* Pd<sub>3</sub>Cs<sub>2</sub>S<sub>4</sub> (space group No. 69): r²SCAN+rVV10 ΔH<sub>f</sub> -0.90 eV atom⁻¹
* T′-PdLa<sub>2</sub>O<sub>4</sub> (space group No. 139): DFT (r2SCAN) ΔH<sub>f</sub> -2.82 eV atom⁻¹
* ZrMg<sub>31</sub>C<sub>48</sub> (space group No. 8): DFT (r2SCAN) ΔH<sub>f</sub> 0.11 eV atom⁻¹
* BiLa<sub>31</sub> (space group No. 221): DFT (r2SCAN) ΔH<sub>f</sub> -0.05 eV atom⁻¹
* YPt2Si (space group Pnma): DFT (r2SCAN) ΔH<sub>f</sub> -1.24 eV atom⁻¹
* L12 ZnPt<sub>3</sub> (space group No. 221): DFT (r2SCAN) ΔH<sub>f</sub> -0.36 eV atom⁻¹
* α-SrGeP<sub>2</sub>O<sub>8</sub>: DFT (r2SCAN) ΔH<sub>f</sub> -2.55 eV atom⁻¹
* Ta<sub>8</sub>Pb<sub>6</sub>O<sub>25</sub> (space group No. 5): hybrid DFT (HSE06) ΔH<sub>f</sub> -2.46 eV atom⁻¹
* ScMg2Ag (space group F-43m): DFT (r2SCAN) ΔH<sub>f</sub> -0.15 eV atom⁻¹
* TbCuZn2 (space group Cmcm): DFT (r2SCAN) ΔH<sub>f</sub> -0.36 eV atom⁻¹
* Nb<sub>2</sub>N<sub>3</sub> (space group No. 62): DFT (r2SCAN) ΔH<sub>f</sub> -1.13 eV atom⁻¹
* Ti<sub>4</sub>GeC<sub>3</sub> MAX phase: DFT (r2SCAN) ΔH<sub>f</sub> -0.96 eV atom⁻¹
* Sc16Cu32AuGa15 (space group Im-3m), no spin: DFT (r2SCAN) ΔH<sub>f</sub> -0.40 eV atom⁻¹
* Be<sub>2</sub>MgSe<sub>3</sub> (space group No. 36): r²SCAN+rVV10 ΔH<sub>f</sub> -1.08 eV atom⁻¹
* RhSr (space group No. 166): DFT (r2SCAN) ΔH<sub>f</sub> -0.23 eV atom⁻¹
* Hf<sub>4</sub>GeSb<sub>7</sub> (space group No. 6): DFT (r2SCAN) ΔH<sub>f</sub> -0.48 eV atom⁻¹
* HeHf<sub>16</sub> (space group No. 156), non-spin-polarized: DFT (r2SCAN) ΔH<sub>f</sub> 0.19 eV atom⁻¹
* germanium-II: DFT (r2SCAN) ΔH<sub>f</sub> 0.36 eV atom⁻¹
* Zr<sub>4</sub>BN<sub>2</sub> (space group No. 63): DFT (r2SCAN) ΔH<sub>f</sub> -1.35 eV atom⁻¹
* NaNi(SO4)F (space group C2/c): r²SCAN+U ΔH<sub>f</sub> -1.92 eV atom⁻¹
* MgSnP2 (space group I-42d): hybrid DFT (HSE06) ΔH<sub>f</sub> -0.39 eV atom⁻¹
* Ge3Te4 (space group R-3m): r²SCAN+D4 ΔH<sub>f</sub> -0.02 eV atom⁻¹
* Tb<sub>16</sub>LiP<sub>15</sub> (space group No. 229): DFT (r2SCAN) ΔH<sub>f</sub> -1.73 eV atom⁻¹
* Co2Ni6Cu3 (space group R-3m): DFT (r2SCAN) ΔH<sub>f</sub> 0.02 eV atom⁻¹